La2O2Se (P-3m1), -2% uniaxial strain along [0001] | DFT (PBEsol) | hole mass (harmonic mean over directions): 1.033 m_e | energy relative to the unstrained cell: 3.262 meV/atom | uniaxial stress, positive in tension: -2.531 GPa
ClGa2N (P-6m2, #187) | r2SCAN+rVV10 | hole mass (harmonic mean over directions): 1.412 m_e
Al2InN3 (Cmc2_1, #36), uniaxially strained by -1.5% along [001] | r2SCAN+rVV10 | hole mass (harmonic mean over directions): 0.778 m_e
GaS, atomically thin sheet | DFT (PBEsol) (remark: doubtful) | hole mass (harmonic mean over directions): 3.201 m_e
trigonal K3NaO8Se2, uniaxially strained by -3% along [1-100] | SCAN (remark: doubtful) | hole mass (harmonic mean over directions): 2.987 m_e
BGaN2 (R3m, #160), at 20 gigapascals | DFT (PBEsol) | hole mass (harmonic mean over directions): 0.628 m_e
OSb2Te2, atomically thin sheet, in-plane strain: -0.75%, biaxial | DFT (PBE) | hole mass (harmonic mean over directions): 0.463 m_e | energy relative to the unstrained cell: 0.830 meV/atom | mean in-plane stress, positive in tension: -0.336 N/m
Be3Zn3S4Se2 (Cm), +1% uniaxial strain along [001], other dimensions held | DFT (PBE) | hole mass (harmonic mean over directions): 0.425 m_e | energy relative to the unstrained cell: 0.721 meV/atom | uniaxial stress, positive in tension: 1.429 GPa
GeSi3 (P3m1), at 2 GPa | GFN1-xTB (tight binding) | hole mass (harmonic mean over directions): 0.325 m_e
Li2TaNbO6 (C2), +0.5% uniaxial strain along [010] | WC (remark: doubtful) | hole mass (harmonic mean over directions): 1.462 m_e
ordered W0.75Mo0.25S2 (Imm2, #44), uniaxially strained by +2% along [100] | vdW-DF-cx | hole mass (harmonic mean over directions): 0.620 m_e
ordered Ge1.5Si1.5N4 (R-3m, #166), (0001) plane strained biaxially by +0.5% | PBE+D3(BJ) | hole mass (harmonic mean over directions): 0.853 m_e | energy relative to the unstrained cell: 0.889 meV/atom | mean in-plane stress, positive in tension: 3.300 GPa